First-principles data

compound & symmetry & system & theory & remark & mean outward shift of the defect site's first shell of neighbours [Å] & largest shift of a host atom [Å] \\
\hline
RhPd4 & R-3m & neutral Pd vacancy (next to 9 Pd and 3 Rh), 35-atom cell & r2SCAN & - & -0.053 & 0.075 \\
Ru$_{4}$VGe$_{3}$ & I4/mmm, No. 139 & neutral Ru vacancy defect, 32-atom host supercell & r2SCAN & - & -0.098 & 0.262 \\
Al$_{6}$Ni$_{3}$Co$_{2}$Ru & Pmm2, No. 25 & neutral Ni vacancy defect (next to 8 Al, 5 Ni and 1 Ru), 24-atom host supercell & PBEsol & - & -0.014 & 0.100 \\
AuMgCa$_{2}$ & P4/mmm, No. 123 & neutral Mg vacancy defect, 32-atom host supercell & r2SCAN & - & 0.024 & 0.226 \\
CdAg$_{2}$GeS$_{4}$ & I$\bar{4}$2m, No. 121 & neutral S vacancy defect, 32-atom host supercell & r2SCAN & - & -0.332 & 0.805 \\
BaYCu2Ge2 & P-3m1 & neutral Cu-on-Ge antisite, 24-atom cell & r2SCAN & - & 0.040 & 0.219 \\
CrRhNi2 & F222 & neutral Ni vacancy (site 1 of 2), 32-atom cell & r2SCAN & doubtful & -0.013 & 0.048 \\
VNbNa$_{2}$S$_{4}$ & P$\bar{6}$m2, No. 187 & neutral S vacancy defect (3-fold site), 32-atom host supercell & r2SCAN & doubtful: a label or description may not fit the structure that was computed & 0.167 & 0.369 \\
IrTiGe & Pnma, No. 62 & neutral Ir vacancy defect, 24-atom host supercell & r2SCAN & - & -0.038 & 0.287 \\
Ti4Si2CN & P-3m1 & neutral Ti vacancy (next to 3 N), 32-atom cell & r2SCAN & - & 0.066 & 0.135 \\
Al$_{2}$Cu$_{2}$NbTa & Amm2, No. 38 & neutral antisite Nb on the Al sublattice (next to 2 Al, 4 Cu, 3 Nb and 3 Ta), 36-atom host supercell & r2SCAN & - & 0.026 & 0.086 \\
CoK$_{5}$SeO$_{2}$ & P4/mmm, No. 123 & neutral O vacancy defect, 36-atom host supercell & r2SCAN & - & 0.078 & 0.098 \\